When monoclinic SnGe₂O₆ (C2/c, no. 15) (+1% equibiaxial strain in (001), other strain components zero) is calculated with LDA, the computed minimum vertical band gap is 2.179 eV.